- SnPb3Se2Te2 in C2/m, No. 12: r2SCAN meta-GGA enthalpy of formation -0.5 eV per atom
- Cs2Pb2Cl3Br3 in P4mm: r²SCAN+rVV10+SOC (remark: doubtful: it includes the strain energy of another functional's geometry) enthalpy of formation -1.7 eV per atom
- Hf4VCN4 in R3m, No. 160: r2SCAN meta-GGA (remark: doubtful: it includes the strain energy of another functional's geometry) enthalpy of formation -1.7 eV per atom
- HfTaC2 in P2/m, No. 10, P2/m ordered phase: rev-vdW-DF2 (remark: doubtful: it includes the strain energy of another functional's geometry) enthalpy of formation -0.9 eV per atom
- GaIn2BBi4 in P3m1, No. 156: PET-OMat-S (machine-learned potential) enthalpy of formation 0.4 eV per atom
- ordered Ga0.6Al0.4Sb in R3m, No. 160: DFT (PBEsol) enthalpy of formation -0.1 eV per atom
- ordered Sc0.8Ga0.2N in I4/mmm, No. 139: PET-OMAD-S (machine-learned potential) enthalpy of formation -1.7 eV per atom
- Y2Ni2O3S3 in P-4m2, No. 115: DFT (PBEsol) enthalpy of formation -1.5 eV per atom
- molybdenum digermanide in Pnma, No. 62: rSCAN (remark: doubtful: it includes the strain energy of another functional's geometry) enthalpy of formation -0.2 eV per atom
- magnesium tin nitride in R3m, No. 160: r2SCAN meta-GGA enthalpy of formation -0.4 eV per atom
- ordered In0.5GaAl0.5O3 in R3, No. 146: DFT (PBEsol) enthalpy of formation -2.1 eV per atom
- Ta2VC3 in C2/m, No. 12, C2/m ordered phase: r2SCAN meta-GGA enthalpy of formation -0.7 eV per atom
- NaScSTe in R3m, No. 160, R3m ordering, 50% unlike pairs: PET-OMAD-S (machine-learned potential) enthalpy of formation -1.4 eV per atom
- Ta2NbSi6 in C222, No. 21: PET-OMat-S (machine-learned potential) enthalpy of formation -0.5 eV per atom
- YGaN2 in R-3m, No. 166: DFT (PBE) enthalpy of formation -0.8 eV per atom
- PbAl2ZrO6 in P4/mmm, No. 123: PW91 enthalpy of formation -2.7 eV per atom
- La2Mn3Ge2Si4 in Cmcm: DFT (PBE) enthalpy of formation -0.4 eV per atom
- W2MoO9 in P4/mmm, No. 123: DFT (PBEsol) (remark: doubtful: it includes the strain energy of another functional's geometry) enthalpy of formation -2.1 eV per atom
- Pd2Au3In2Si3 in P2/m, No. 10: DFT (PBE) (remark: doubtful: it includes the strain energy of another functional's geometry) enthalpy of formation -0.1 eV per atom
- ordered Si0.1Ge0.9 in Imm2, No. 44: DFT-LDA enthalpy of formation 0.0 eV per atom
- AuBi3 in Fm-3m, No. 225: DFT (PBE) enthalpy of formation 0.2 eV per atom
- HfTa3O8 in C2/m, No. 12: LAK (remark: doubtful: it includes the strain energy of another functional's geometry) enthalpy of formation -3.1 eV per atom
- YAlN2 in P4/mmm, No. 123: DFT (PBEsol) enthalpy of formation -1.2 eV per atom
- Pd3Al7 in Im-3m, No. 229: DFT (PBE) (remark: doubtful: it includes the strain energy of another functional's geometry) enthalpy of formation -0.5 eV per atom